Calculated properties

formula	system	theory	remark	result
HF₂⁻ attack on a VO(OH)₂-OVO(OH)₂ cluster representing V₂O₅ with V–O bond rupture in aqueous medium	explicit solvation by 3 further H2O, 1 mol dm⁻³ etchant, mechanism in which the metal first coordinates the new ligand	r2SCAN-D4/SMD//B3LYP-D4	this method missed its lab check; the change with temperature is unreliable; the metal has fewer neighbors than in many solids, so may react far more easily than its film; the metal may hold too few waters; ωB97M-V's barriers on metals are below measured ones; forms with a further bridge, which can be much lower, were left out	log10(k_Eyring/s⁻¹) per bond at 80 °C with 1 mol/L etchant 8.5
the aqueous cleavage of the Si-N bond of Si(NH2)3-NH2 (a cluster model of silicon nitride) by HF with H3O⁺	3 further explicit waters, etchant at 1 mol/L, its parts already together, associative path	DLPNO-CCSD(T)/CBS//B3LYP-D4 plus ωB97M-V/SMD solvation	this method missed its lab check; the change with temperature is unreliable; ωB97M-V's Si-N barriers are far below those from measured etch rates	log10(k_Eyring/s⁻¹) per bond at 80 °C with 1 mol/L pre-associated etchant 8.5
the aqueous cleavage of the Ge-Ge bond of GeH2(GeH3)-GeH3 (a cluster model of germanium) by water (helped by H3PO4)	3 further explicit waters, etchant at 1 mol/L, direct path with no adduct	ωB97M-V/C-PCM//B3LYP-D4	this method missed its lab check; the change with temperature is unreliable; ωB97M-V's barriers for Ge and SiGe are far above those from measured etch rates	log10(k_Eyring/s⁻¹) per bond at 80 °C with 1 mol/L etchant -16.9; log10(k_Eyring/s⁻¹) per bond at 160 °C with 1 mol/L etchant -13.2
the aqueous oxidation of the Si-Si bond of Si(SiH3)2(OH)-SiH3 (a cluster model of silicon) by Cl2	3 further explicit waters, etchant at 1 mol/L, one-step oxidation	PBE0-D3(BJ)/SMD//B3LYP-D4	this method missed its lab check; the change with temperature is unreliable	log10(k_Eyring/s⁻¹) per bond at 80 °C with 1 mol/L etchant 3.9
aqueous cleavage of the Si-B bond of SiH2(OH)-BH3⁻ (a cluster model of boron-doped silicon) by HF	explicit solvation by 3 extra waters, 1 molar etchant, direct channel, not via an adduct	r2SCAN-D4/SMD//B3LYP-D4	this method missed its lab check; the change with temperature is unreliable	log10(k_Eyring/s⁻¹) per bond at 80 °C with 1 mol/L etchant 2.0
the aqueous cleavage of the Si-O bond of Si(OSiH3)(OH)F-OSiH3 (a cluster model of SiO2) by F⁻	3 further explicit waters, etchant at 1 mol/L, associative path	r2SCAN-D4/SMD//B3LYP-D4	this method missed its lab check; the change with temperature is unreliable	log10(k_Eyring/s⁻¹) per bond at 80 °C with 1 mol/L etchant 2.8
the aqueous cleavage of the Si-N bond of Si(OH)3-N(SiH3)2 (a cluster model of silicon nitride) by HCl	3 further explicit waters, etchant at 1 mol/L, its parts already together, direct path with no adduct	r2SCAN-D4/SMD//B3LYP-D4	this method missed its lab check; the change with temperature is unreliable; ωB97M-V's Si-N barriers are far below those from measured etch rates	log10(k_Eyring/s⁻¹) per bond at 80 °C with 1 mol/L pre-associated etchant 2.0
cleavage of the Ge–O bond in GeH₃-OH by aqueous H₃PO₄	3 added explicit waters, c(etchant) = 1 mol/L, along the associative path	PBE0-D3(BJ)/SMD//B3LYP-D4	this method missed its lab check; the change with temperature is unreliable	log10(k_Eyring/s⁻¹) per bond at 80 °C with 1 mol/L etchant 4.0; log10(k_Eyring/s⁻¹) per bond at 160 °C with 1 mol/L etchant 4.0
the aqueous cleavage of the Ge-Si bond of GeH3-SiH3 (a cluster model of SiGe) by F⁻	3 further explicit waters, etchant at 1 mol/L, direct path with no adduct	DLPNO-CCSD(T)/CBS//B3LYP-D4 plus ωB97M-V/SMD solvation	this method missed its lab check; the change with temperature is unreliable; ωB97M-V's barriers for Ge and SiGe are far above those from measured etch rates	log10(k_Eyring/s⁻¹) per bond at 80 °C with 1 mol/L etchant -15.4
the aqueous cleavage of the Si-H bond of Si(AsH2)(SiH3)(OH)-H (a cluster model of silicon with arsenic) by HF2⁻	3 further explicit waters, etchant at 1 mol/L, associative path	LC-ωPBE-D3(BJ)/SMD//B3LYP-D4	this method missed its lab check; the change with temperature is unreliable	log10(k_Eyring/s⁻¹) per bond at 80 °C with 1 mol/L etchant 1.8
the aqueous cleavage of the Si-C bond of Si(OH)3-CH2SiH3 (a cluster model of SiC or SiCO) by F⁻	no further explicit waters, etchant at 1 mol/L, associative path	DLPNO-CCSD(T)/CBS//B3LYP-D4 plus ωB97M-V/SMD solvation	this method missed its lab check; the change with temperature is unreliable; B3LYP-D4 and ωB97M-V disagree, so the saddle may be misplaced; with so few waters the separated reactants lie too high, so the etchant seems too reactive	log10(k_Eyring/s⁻¹) per bond at 80 °C with 1 mol/L etchant 0.7
acid hydrolysis of the B-O bond in B(OH)F-OSi(OH)₃ (a borosilicate glass cluster model) with H₃O⁺ in aqueous solution	3 added explicit waters, c(etchant) = 1 mol/L, along the associative path	r2SCAN-D4/SMD//B3LYP-D4	this method missed its lab check; the change with temperature is unreliable; probably too high, as the hydronium must stay beside the bond	log10(k_Eyring/s⁻¹) per bond at 80 °C with 1 mol/L etchant 3.2; log10(k_Eyring/s⁻¹) per bond at 160 °C with 1 mol/L etchant 2.9
aqueous reaction of water with the InN model cluster InCl₂(H₂O)-NH₂ that breaks the In–N bond	hydrolysis pathway, in pure water, 3 extra water molecules treated explicitly	LC-ωPBE-D3(BJ)/SMD//B3LYP-D4	this method missed its lab check; the change with temperature is unreliable; the metal has fewer neighbors than in many solids, so may react far more easily than its film; the metal may hold too few waters; ωB97M-V's barriers on metals are below measured ones	log10 of the reaction rate per bond in 1/s from the Eyring equation for pure water at 80 °C 3.9; log10 of the reaction rate per bond in 1/s from the Eyring equation for pure water at 160 °C 4.0
Si-N bond breaking by HF(aq) plus H₃O⁺(aq) in SiCN modeled as a Si(OH)₃-N(CH₃)₂ cluster	explicit solvation by 3 extra waters, 1 molar etchant in preassociated form, associative channel	ωB97M-V/C-PCM//B3LYP-D4	this method missed its lab check; the change with temperature is unreliable; ωB97M-V's Si-N barriers are far below those from measured etch rates	log10(k_Eyring/s⁻¹) per bond at 80 °C with 1 mol/L pre-associated etchant 7.2
Ge-H bond cleavage in Ge(GeH₃)₂(SiH₃)-H (SiGe cluster model) by aqueous OH⁻	explicit solvation by 3 extra waters, 1 molar etchant, direct channel, not via an adduct	LC-ωPBE-D3(BJ)/SMD//B3LYP-D4	this method missed its lab check; the change with temperature is unreliable; ωB97M-V's barriers for Ge and SiGe are far above those from measured etch rates	log10(k_Eyring/s⁻¹) per bond at 80 °C with 1 mol/L etchant -8.0
AcOOH-mediated oxidation of the silicon model compound SiH(OH)₂–SiH₃ at its Si–Si bond in water	extra explicit H2O: 3, etchant: 1 mol/L, reaction type: multistep oxidation	PBE0-D3(BJ)/SMD//B3LYP-D4	this method missed its lab check; the change with temperature is unreliable	log10(k_Eyring/s⁻¹) per bond at 80 °C with 1 mol/L etchant 1.7
the aqueous cleavage of the Si-H bond of Si(SiH3)(OH)2-H (a cluster model of silicon) by F⁻	3 further explicit waters, etchant at 1 mol/L, associative path	LC-ωPBE-D3(BJ)/SMD//B3LYP-D4	this method missed its lab check; the change with temperature is unreliable	log10(k_Eyring/s⁻¹) per bond at 80 °C with 1 mol/L etchant -0.7
Si-Si bond breaking by HF in the presence of H₃O⁺ in water for silicon modeled as a SiH₂(SiH₃)-SiH₃ cluster	direct mechanism with no adduct intermediate, 3 additional explicit waters, preformed etchant complex at 1 mol/L	LC-ωPBE-D3(BJ)/SMD//B3LYP-D4	this method missed its lab check; the change with temperature is unreliable	log10(k_Eyring/s⁻¹) per bond at 80 °C with 1 mol/L pre-associated etchant -10.8
breaking of the Y-O bond by aqueous F⁻ in yttrium silicate modeled as the cluster Y(OH)₂(H₂O)-OSi(OH)₃	explicit solvation by 3 further H2O, 1 mol dm⁻³ etchant, mechanism in which the metal first coordinates the new ligand	LC-ωPBE-D3(BJ)/SMD//B3LYP-D4	this method missed its lab check; the change with temperature is unreliable; rough, as its top isn't a saddle; the metal has fewer neighbors than in many solids, so may react far more easily than its film; the metal may hold too few waters; ωB97M-V's barriers on metals are below measured ones; forms with a further bridge, which can be much lower, were left out	log10(k_Eyring/s⁻¹) per bond at 80 °C with 1 mol/L etchant 7.4
aqueous cleavage of the Ge-Si bond of GeH-Si at a corner of a ten-atom cage cut from silicon and capped with H, as on a (111) face, with Si elsewhere (a cluster model of SiGe) by OH⁻	explicit solvation by 3 extra waters, 1 molar etchant, direct channel, not via an adduct	r2SCAN-D4/SMD//B3LYP-D4	this method missed its lab check; the change with temperature is unreliable; ωB97M-V's barriers for Ge and SiGe are far above those from measured etch rates	log10(k_Eyring/s⁻¹) per bond at 80 °C with 1 mol/L etchant -7.4
wet-etch step in which OH⁻(aq) breaks the Si-Si bond of SiH₂(OH)-Si(SiH₃)₂GeH₃ (cluster model of SiGe)	3 added explicit waters, c(etchant) = 1 mol/L, along the associative path	ωB97M-V/C-PCM//B3LYP-D4	this method missed its lab check; the change with temperature is unreliable	log10(k_Eyring/s⁻¹) per bond at 80 °C with 1 mol/L etchant 5.3
the aqueous cleavage of the Si-Si bond of Si(SiH3)(OH)F-SiH3 (a cluster model of silicon) by F⁻	3 further explicit waters, etchant at 1 mol/L, associative path	ωB97M-V/C-PCM//B3LYP-D4	this method missed its lab check; the change with temperature is unreliable	log10(k_Eyring/s⁻¹) per bond at 80 °C with 1 mol/L etchant 6.0
the aqueous cleavage of the B-F bond of [B(OH)F2-F]⁻ by acid hydrolysis with H3O⁺	3 further explicit waters, etchant at 1 mol/L, dissociative path	r2SCAN-D4/SMD//B3LYP-D4	this method missed its lab check; the change with temperature is unreliable; rough, as its top isn't a saddle	log10(k_Eyring/s⁻¹) per bond at 80 °C with 1 mol/L etchant 1.7; log10(k_Eyring/s⁻¹) per bond at 160 °C with 1 mol/L etchant 2.2
oxidation by aqueous HO₂⁻ of the Ge–Ge bond in germanium modeled as a GeF₃–GeH₃ cluster	extra explicit H2O: 3, etchant: 1 mol/L, reaction type: multistep oxidation	LC-ωPBE-D3(BJ)/SMD//B3LYP-D4	this method missed its lab check; the change with temperature is unreliable; ωB97M-V's barriers for Ge and SiGe are far above those from measured etch rates	log10(k_Eyring/s⁻¹) per bond at 80 °C with 1 mol/L etchant -5.6
aqueous cleavage of the Ga-N bond of [Ga(OH)3-NH2]⁻ (a cluster model of GaN in an alkali) by H2O2 (keeping its O-O bond)	explicit solvation by 3 further H2O, 1 mol dm⁻³ etchant, mechanism in which the metal first coordinates the new ligand	LC-ωPBE-D3(BJ)/SMD//B3LYP-D4	this method missed its lab check; the change with temperature is unreliable; the metal has fewer neighbors than in many solids, so may react far more easily than its film; the metal may hold too few waters; ωB97M-V's barriers on metals are below measured ones	log10(k_Eyring/s⁻¹) per bond at 80 °C with 1 mol/L etchant 8.4
aqueous-phase Si–N bond breaking by HF in silicon nitride modeled by the Si(NH₂)(OH)₂-NH₂ cluster	3 added explicit waters, c(etchant) = 1 mol/L, along the associative path	DLPNO-CCSD(T)/CBS//B3LYP-D4 plus ωB97M-V/SMD solvation	this method missed its lab check; the change with temperature is unreliable; ωB97M-V's Si-N barriers are far below those from measured etch rates	log10(k_Eyring/s⁻¹) per bond at 80 °C with 1 mol/L etchant 8.8
aqueous cleavage of the Si-Si bond of Si(OSiH3)(SiH3)2-SiH3 (a cluster model of silicon under its native oxide) by HF	3 added explicit waters, c(etchant) = 1 mol/L, along the associative path	r2SCAN-D4/SMD//B3LYP-D4	this method missed its lab check; the change with temperature is unreliable	log10(k_Eyring/s⁻¹) per bond at 80 °C with 1 mol/L etchant -2.9
the aqueous oxidation of the Si-Si bond of Si(OSiH3)3-SiH3 (a cluster model of silicon under its native oxide) by H2O2	3 further explicit waters, etchant at 1 mol/L, one-step oxidation	PBE0-D3(BJ)/SMD//B3LYP-D4	this method missed its lab check; the change with temperature is unreliable	log10(k_Eyring/s⁻¹) per bond at 80 °C with 1 mol/L etchant -3.6
aqueous reaction of HCl with [Ga(OH)₃-NH₂]⁻, a cluster representing GaN in base, to break the Ga-N bond	extra explicit H2O: 3, etchant: 1 mol/L, preassociated, pathway: metal binds incoming ligand first	LC-ωPBE-D3(BJ)/SMD//B3LYP-D4	this method missed its lab check; the change with temperature is unreliable; the metal has fewer neighbors than in many solids, so may react far more easily than its film; the metal may hold too few waters; ωB97M-V's barriers on metals are below measured ones	log10(k_Eyring/s⁻¹) per bond at 80 °C with 1 mol/L pre-associated etchant 7.5
aqueous cleavage of the Hf-O bond of Hf(OH)3-OZr(OH)3 (a cluster model of doped or mixed HfO2) by HCl	extra explicit H2O: 3, etchant: 1 mol/L, preassociated, pathway: metal binds incoming ligand first	LC-ωPBE-D3(BJ)/SMD//B3LYP-D4	this method missed its lab check; the change with temperature is unreliable; the metal has fewer neighbors than in many solids, so may react far more easily than its film; the metal may hold too few waters; ωB97M-V's barriers on metals are below measured ones; forms with a further bridge, which can be much lower, were left out	log10(k_Eyring/s⁻¹) per bond at 80 °C with 1 mol/L pre-associated etchant 1.1
OH⁻ attack on a GeH₂(SiH₃)-SiH₃ cluster representing SiGe with Ge–Si bond rupture in aqueous medium	explicit solvation by 3 extra waters, 1 molar etchant, direct channel, not via an adduct	DLPNO-CCSD(T)/CBS//B3LYP-D4 plus ωB97M-V/SMD solvation	this method missed its lab check; the change with temperature is unreliable; ωB97M-V's barriers for Ge and SiGe are far above those from measured etch rates	log10(k_Eyring/s⁻¹) per bond at 80 °C with 1 mol/L etchant -7.3
aqueous oxidation of the Si-Si bond of SiH3-SiH3 (a cluster model of silicon) by H2O2	extra explicit H2O: 3, etchant: 1 mol/L, reaction type: multistep oxidation	PBE0-D3(BJ)/SMD//B3LYP-D4	this method missed its lab check; the change with temperature is unreliable	log10(k_Eyring/s⁻¹) per bond at 80 °C with 1 mol/L etchant -6.7